Computed values

| crystal | system | theory | remark | ΔE_TS (vs. separated reactants) [eV] | surface reaction barrier starting from the adsorbed state [eV] | final-state energy with products adsorbed, relative to reactants at infinite separation [eV] | ΔE_rxn (separated reactants → separated products) [eV] |
|---|---|---|---|---|---|---|---|
| amorphous SiO2 with 4.1 OH per 100 Å² of surface | reaction Ru(dmbd)(CO)3 → Ru(dmbd)(CO)2* + CO (Ru(dmbd)(CO)3 = tricarbonyl(2,3-dimethylbutadiene)ruthenium) at a full inhibitor layer of acetic acid (bound by AcOH + OH* → C2H3O2* + H2O; 3.4 per nm²), less one molecule per cell,, 1.45 nm² cell | rev-vdW-DF2//r²SCAN+rVV10 | not checked against measurements; one patch of a glass that a learned potential made; the slab has a lower form | 1.13 | 1.78 | 1.09 | 1.27 |